With optB88-vdW//rev-vdW-DF2, we obtain for the reaction 2 RuAl(s) + Ru(dmbd)(CO)3(g) → Al2O3(s) + 3 Ru(s) + 13/2 C(s) + 5/2 CH4(g) (dmbd: 2,3-dimethylbutadiene) (remark: this method missed its lab check, putting depositions too far uphill) an electronic reaction energy of -11.53 eV, a reaction free energy with each gas at 1 bar (200 °C) of -11.64 eV, a reaction free energy with each gas at 1 bar (300 °C) of -11.64 eV and a reaction free energy with each gas at 1 bar (400 °C) of -11.63 eV.
With rev-vdW-DF2//r2SCAN+rVV10, we obtain for the reaction ZnCl2* → Zn vacancy + ZnCl2(g) at a top Zn atom (originally bonded to 5 F) on ZnF2(110) (in-plane supercell area: 1.65 nm2) (remark: not checked against measurements; a state may be metastable) a desorption energy of the etch product of 2.43 eV.
With r2SCAN on HSE06 geometries, we obtain for interstitial N (N_i) in 3C-SiC (3C polytype, charge 0, spin 1/2, about C2v symmetry, nucleus: Si with 4 C at 1.79 to 1.90 Å, 1.79 Å from the atom with the most spin, mean of 2 alike) (remark: the isotropic part lacks core polarization) an isotropic ²⁹Si hyperfine coupling a of 39.3 MHz and an axial ²⁹Si hyperfine coupling b (A∥ = a + 2b) of 1.21 MHz.
With r2SCAN+rVV10, we obtain for cubic zinc-blende Al0.67Sc0.33N with 2.08% of the cations substituted by Gd (fully relaxed Al31Sc16GdN48 supercell, one special quasi-random structure) (remark: not checked against measurements) an energy relative to the wurtzite phase of 111.8 meV per formula unit.
Calculations on a C-on-O substitution (C_O) in monoclinic ZrO2 (charge -1, spin 1/2, on the O site with 4 Zr at a mean 2.21 Å, about C1 symmetry, nucleus: Zr with 6 O at 2.10 to 2.25 Å and 1 C at 2.24 Å, 2.24 Å from the atom with the most spin) with HSE06 (remark: this charge is never the stable one; the isotropic part is numerically unsure by about 3 MHz; the isotropic part lacks core polarization) yield an isotropic ⁹¹Zr hyperfine coupling a of 11.8 MHz.
With HSE06 on r2SCAN geometries, we obtain for an O atom (neighbours Ga at 1.84 Å (which has 5 O), Ga at 1.87 Å (5 O), Ga at 1.90 Å (3 O); 3.86 Å from the defect) at an O vacancy holding one H (charge 0; as H on metal; the missing O was bonded to 3 Ga; nearest metals Ga at 1.8 Å, Ga at 2.0 Å, Ga at 2.2 Å, Ga at 3.2 Å and Ga at 3.3 Å) in Ga2O3 with an amorphous structure (remark: a learned potential made the glass; this form is never the stable one in HSE06) a net s spin on the atom (in its PAW sphere) of 0.006 electrons and a net p spin on the atom (in its PAW sphere) of 0.040 electrons.
With r2SCAN+rVV10//rev-vdW-DF2, we obtain for the conversion of TaNBr4* + H* to TaNBr3* + HBr* on the N termination of ε-TaN(10-11) (remark: the same calculation in rev-vdW-DF2 missed its lab check; close to its periodic image, so may depend on the cell's size; the barrier may be far too high, as the path may not begin at the reactant's lowest pose; only an estimate, as no saddle converged) an activation barrier from the separately adsorbed reactants of 3.49 eV.
Calculations on gaseous C2F3Br⁻ (doublet, anion of: bromotrifluoroethylene) with ωB97X-D3(BJ) yield a zero-point energy of 0.458 eV, a lowest harmonic wavenumber of 19 cm-1 and a highest harmonic wavenumber of 1781 cm-1.